DFT results

The point defect Va(Sn)⁰ in Sc₂ZnSnN₄ (Pm) (simulation box of 32 atoms) was studied in mBEEF (remark: doubtful), where its total spin moment ms of the cell equals 2 Bohr magnetons.
The point defect B(S)⁰ (site 3 of 5) in Sr₂B₂S₅ (P1) (simulation box of 36 atoms) was studied in DFT (r2SCAN), where its total spin moment ms of the cell equals 1 Bohr magnetons and its largest local spin magnetic moment μ_spin equals 0.129 Bohr magnetons.